Calculated properties

CoCrS2Br2, free-standing 2D crystal; GGA-PBE (remark: doubtful); work function: 5.60 eV
GaSe, Ga_Se^× in a sheet, supercell of 36 atoms; GGA-PBE (remark: doubtful); work function: 4.83 eV
(100) ordered PtGe0.5Si0.5 surface [Pmn2_1], thickness t = 7.3 Å; GGA-PBEsol; work function: 4.88 eV
TaWN2 [P3m1], (11-20) surface, 9.1 Å film; GGA-PBEsol; work function: 4.25 eV
(001) MnP-type NiSi surface [Pnma], thickness t = 11.0 Å; GGA-PBEsol; work function: 4.47 eV; vs measured: NiSi (Pnma): work function 4.82 eV
(010) Ti3MoN2 surface [Imm2], thickness t = 4.1 Å; GGA-PBEsol; work function: 3.34 eV
(010) ZrTiSiGe surface [P2_1/m], thickness t = 7.4 Å; GGA-PBE; work function: 3.45 eV
(001) B20 CoSi surface, thickness t = 17.7 Å; GGA-PBE; work function: 4.54 eV; vs measured: CoSi (P213): work function 4.87 eV (polycrystal)